DFT results

crystal & symmetry & method & calculated band-gap energy [eV] & observed \\
\hline
Al1 B4 Mn2 & Immm & r²SCAN & 0.00 & - \\
HgAl2Se4 & Fd-3m & DD-r2SCANH with spin-orbit coupling & 1.47 & - \\
Hg2 Pb1 S3 & C2 & HSE06+D3 & 2.05 & - \\
Hg1 I2 & I4̄2d & HSE06+D3 & 2.36 & Hg1 I2 (phase not stated): band gap = 2.13 eV (single crystal, red crystal) \\